First-principles data

[HSE06] Cd7Se6Te [R3m, no. 160], Ag dopant on a Cd site (site 5 of 7), 1 out of 21 (remark: doubtful): calculated widest gap near the Fermi level = 1.019 eV